Simulation summary

We ran PBEsol on RuPtCuAl [Pmmm, #47] and found that its formation energy is -0.39 eV per atom.
When ReNiPdSe6 [P312, #149] is calculated with r²SCAN (remark: doubtful: it includes the strain energy of another functional's geometry), the formation energy is -0.18 eV per atom.
When Cu2CdGeS4 [I-42m, #121] is calculated with revTPSS (remark: doubtful: it includes the strain energy of another functional's geometry), the formation energy is -0.32 eV per atom.
When HfZr2TiN2 [Amm2, #38] is calculated with LAK (remark: doubtful: it includes the strain energy of another functional's geometry), the formation energy is -1.28 eV per atom.
We ran HSE06 on Pb3Be2S5 [R-3m, #166] (remark: doubtful: it includes the strain energy of another functional's geometry) and found that its formation energy is -0.38 eV per atom.
When L12 AgCu3 [Pm-3m, #221] is calculated with mBEEF, the formation energy is 0.08 eV per atom.
When PtTlF6 [C2/m, #12] is calculated with HSE06 (remark: doubtful: it includes the strain energy of another functional's geometry), the formation energy is -1.51 eV per atom.
We ran r²SCAN on Rb3NbSe4 [I-43m, #217] and found that its formation energy is -1.31 eV per atom.